Simulation summary

| Compound | System | Method | Remark | Transition-state energy relative to that on the clean surface, both referenced to the gas phase [eV] |
|---|---|---|---|---|
| SiH4(ads) → SiH3(ads) + H(ads) on Mo(110) at a N(CH3)2 precoverage of 4.5 nm⁻² | 1.12 nm² cell | optB88-vdW//rev-vdW-DF2 | the same calculation in rev-vdW-DF2 missed its lab check on clean surfaces' barriers; the layer rearranges into a higher form than its reference, and a lower one may exist; the clean surface's value is doubtful | 1.55 |
| reaction Ru(cymene)(chd)* → Ru(cymene)* + chd* on Ru(0001) precovered with 0.6 cymene per nm² | 1.59 nm² cell, chd: 1,3-cyclohexadiene, cymene: p-cymene | rev-vdW-DF2 | this method missed its lab check on clean surfaces' barriers; the clean surface's value is doubtful; DFT didn't follow the whole path; the saddle is mainly another motion than the bond's breaking; it binds differently on the clean surface | 2.96 |